First-principles data

NaCa3OsO6 (space group R-3c) / r2SCAN / Os 5d orbital occupancy per atom: 5.3 / band center ε_5d − E_VBM of occupied Os states: -4.39 eV / O 2p orbital occupancy per atom: 5.2 / band center ε_2p − E_VBM of occupied O states: -3.23 eV
SrTaON2 (space group C2/m) / r2SCAN / Ta 5d orbital occupancy per atom: 2.8 / band center ε_5d − E_VBM of occupied Ta states: -4.07 eV / O 2p orbital occupancy per atom: 5.0 / band center ε_2p − E_VBM of occupied O states: -3.80 eV / N 2p orbital occupancy per atom: 4.1 / band center ε_2p − E_VBM of occupied N states: -3.50 eV
La2Ir2Ga (space group C2/c) / r2SCAN / Ga 4s orbital occupancy per atom: 1.2 / Ga 4s-band center vs. EF (occupied states): -6.82 eV / Ga 4p orbital occupancy per atom: 2.1 / Ga 4p-band center vs. EF (occupied states): -2.74 eV
K2CaMgF6 (space group P4/mmm) / r2SCAN / K 3p orbital occupancy per atom: 6.0 / band center ε_3p − E_VBM of occupied K states: -9.98 eV / F 2p orbital occupancy per atom: 5.8 / band center ε_2p − E_VBM of occupied F states: -1.18 eV
K3Ca2SbO6 (space group C2/m) / r2SCAN / K 3p orbital occupancy per atom: 6.0 / band center ε_3p − E_VBM of occupied K states: -12.30 eV / Sb 5s orbital occupancy per atom: 0.8 / band center ε_5s − E_VBM of occupied Sb states: -6.73 eV / Sb 5p orbital occupancy per atom: 1.1 / band center ε_5p − E_VBM of occupied Sb states: -3.40 eV
Na2SnF4 (space group C2/c) / r2SCAN / Sn 5s orbital occupancy per atom: 1.6 / band center ε_5s − E_VBM of occupied Sn states: -3.21 eV / Sn 5p orbital occupancy per atom: 1.0 / band center ε_5p − E_VBM of occupied Sn states: -2.93 eV / F 2p orbital occupancy per atom: 5.7 / band center ε_2p − E_VBM of occupied F states: -3.47 eV
RbNa2Te4 (space group C2/c) / r2SCAN+rVV10 / Rb 4p orbital occupancy per atom: 6.0 / Rb 4p-band center vs. EF (occupied states): -11.31 eV / Te 5s orbital occupancy per atom: 1.9 / Te 5s-band center vs. EF (occupied states): -10.66 eV / Te 5p orbital occupancy per atom: 4.5 / Te 5p-band center vs. EF (occupied states): -2.16 eV
Pb3Al2F12 (space group P21/c) / r2SCAN / Pb 6s orbital occupancy per atom: 1.9 / band center ε_6s − E_VBM of occupied Pb states: -4.05 eV / Pb 6p orbital occupancy per atom: 0.6 / band center ε_6p − E_VBM of occupied Pb states: -3.10 eV / Al 3p orbital occupancy per atom: 0.5 / band center ε_3p − E_VBM of occupied Al states: -4.43 eV